Q: What does HSE06 on r²SCAN geometries give for Sb-substituted anatase TiO₂ (I41/amd) ([Sb] = 1.8×10²¹ cm⁻³, 6.25% of Ti sites) (periodic array of neutral dopants, at the undoped r2SCAN lattice, no spin-orbit coupling) (remark: this method missed its lab check; the Fermi level is uncertain)?
A: The EF − E_VBM is 4.230 eV.

Q: What does TASK on r²SCAN geometries give for Te-doped GaP (F-43m, 3.9×10²⁰ cm⁻³, 1.56% of P sites substituted) (periodic array of neutral dopants, at the undoped r2SCAN lattice, no spin-orbit coupling) (remark: the same calculation in HSE06 missed its lab check; the sampled k-points may miss some valleys)?
A: The EF − E_VBM is 2.479 eV, the optical effective mass of electrons m*_opt is 0.358 m_e and the unscreened free-carrier plasma energy is 1.22 eV.

Q: What does LAK on r²SCAN geometries give for Zn₂SnO₄ (P₄₁₂₂) doped with Si on 3.12% of the Zn sites (7.7×10²⁰ cm⁻³) (periodic array of neutral dopants, site beside 4 O, at the undoped r2SCAN lattice, site symmetry 2, no spin-orbit coupling) (remark: the same calculation in HSE06 missed its lab check; another form is close in energy, and other methods may prefer it)?
A: The EF − E_VBM is 3.521 eV, the blue shift of the absorption edge is 1.249 eV, the optical effective mass of electrons m*_opt is 0.472 m_e and the unscreened free-carrier plasma energy is 2.12 eV.